First-principles data

TaRuGe (space group #187); PBEsol; lowest zone-center optical phonon frequency (negative if imaginary) 116.4 cm⁻¹
YPt3As (space group I4mm), (100) surface, 4.0 Å film; PBEsol; surface formation energy 1.4 J/m²
Sr$_{3}$Ta$_{2}$O$_{7}$ (space group #139), $\mathrm{B_{i}}$[0] defect, 24-atom simulation cell, with respect to the elemental phases; optPBE-vdW (remark: doubtful: it includes the strain energy of another functional's geometry); formation energy 1.5 eV
chalcopyrite AgAlSe$_{2}$, $\mathrm{S_{Se}}$ defect, sublattice concentration 1/16; PBEsol; substitution energy E$_{sub}$ -0.4 eV
Rh$_{4}$Co (space group #166), (11-20) slab, 7.9 Å thin film; PBEsol; magnetic moment 0.4 Bohr magnetons per atom
InSiTe$_{3}$ (space group #162), $\mathrm{P_{Te}}$ defect, sublattice concentration 1/18; HSE06+D3(BJ); calculated width of the largest electronic gap close to E$_{F}$ 0.631 eV; calculated ε(lowest unoccupied) − ε(highest occupied) 0.000 eV
Ca4LaSe5 (space group I4/mmm); vdW-DF (remark: doubtful: it includes the strain energy of another functional's geometry); ΔE$_{f}$ -2.2 eV atom⁻¹
Sr$_{2}$NH (space group #166); r2SCAN; volume per atom 20 A^3/atom